Simulation summary

V_O plus 2 N replacing 2 neighboring O, near the a-SiO2/a-InGaZnO4 heterointerface, d_int = 0.3 Å (in a-SiO2, from interface #1)
functional: HISS
remark: one site in one model; a metastable level in HSE06; the defect moves or rebonds away from this site; includes a wider rearrangement of the stack; the same calculation in HSE06 missed its lab check
transition level above valence band of amorphous InGaZnO4 (+1/0): 1.67 eV

O-deficient site (V_O) with added N close to the a-Al2O3/a-InGaZnO4 interface, d_int = 1.6 Å (in a-InGaZnO4, from interface #2)
functional: HISS
remark: one site in one model; the glass itself may hold the carrier; includes a wider rearrangement of the stack; an unsure charge correction; the same calculation in HSE06 missed its lab check
transition level above valence band of amorphous InGaZnO4 (+4/-1): 2.69 eV